Si2Ti [Cmcm], site-exchange disorder, LRO parameter 0.91, ordered = 1, random = 0 / GGA-PBEsol / shortest Ti–Ti distance 2.61 Å / shortest Ti–Si distance 2.43 Å / shortest Si–Si distance 2.35 Å